First-principles data

## ZrNb₂Ru₃ in #123
r2SCAN meta-GGA results
average partial charge on zirconium by Bader partitioning: 1.51 e
average partial charge on niobium by Bader partitioning: 1.15 e
average partial charge on ruthenium by Bader partitioning: -1.27 e

## Hf₅Fe₄Ni in #123
r2SCAN meta-GGA results
average partial charge on hafnium by Bader partitioning: 1.30 e
average partial charge on iron by Bader partitioning: -1.29 e
average partial charge on nickel by Bader partitioning: -1.33 e

## TiV₅Ru₆ in #71
r2SCAN meta-GGA results
average partial charge on titanium by Bader partitioning: 1.45 e
average partial charge on vanadium by Bader partitioning: 1.11 e
average partial charge on ruthenium by Bader partitioning: -1.16 e

## NdPt5 in P6/mmm
r2SCAN meta-GGA results
average partial charge on neodymium by Bader partitioning: 1.86 e
average partial charge on platinum by Bader partitioning: -0.37 e

## MgRh2Si in P4/mmm
r2SCAN meta-GGA results
average partial charge on magnesium by Bader partitioning: 1.59 e
average partial charge on rhodium by Bader partitioning: -1.27 e
average partial charge on silicon by Bader partitioning: 0.96 e

## Y₂Ni₃PtGe₄ in #115
r2SCAN meta-GGA results
average partial charge on yttrium by Bader partitioning: 1.75 e
average partial charge on nickel by Bader partitioning: -0.46 e
average partial charge on platinum by Bader partitioning: -1.16 e
average partial charge on germanium by Bader partitioning: -0.24 e

## Y₃Ag₅Zn₆ in #71
r2SCAN meta-GGA results
average partial charge on yttrium by Bader partitioning: 1.71 e
average partial charge on silver by Bader partitioning: -0.83 e
average partial charge on zinc by Bader partitioning: -0.16 e

## Ti4IrN2 in Cmcm
r2SCAN meta-GGA results
average partial charge on titanium by Bader partitioning: 1.50 e
average partial charge on iridium by Bader partitioning: -2.26 e
average partial charge on nitrogen by Bader partitioning: -1.87 e

## Cu₃Ag₂In₈ in #65
r2SCAN meta-GGA results
average partial charge on copper by Bader partitioning: -0.30 e
average partial charge on silver by Bader partitioning: -0.52 e
average partial charge on indium by Bader partitioning: 0.24 e

## UFe₂B₆ in #71
r2SCAN meta-GGA results
average partial charge on uranium by Bader partitioning: 1.62 e
average partial charge on iron by Bader partitioning: 0.51 e
average partial charge on boron by Bader partitioning: -0.44 e

## SrO₂ in #71
r2SCAN meta-GGA results
average partial charge on strontium by Bader partitioning: 1.63 e
average partial charge on oxygen by Bader partitioning: -0.81 e

## KAc₂Cl₇ in #166
r2SCAN+rVV10 results
average partial charge on potassium by Bader partitioning: 0.87 e
average partial charge on actinium by Bader partitioning: 2.29 e
average partial charge on chlorine by Bader partitioning: -0.78 e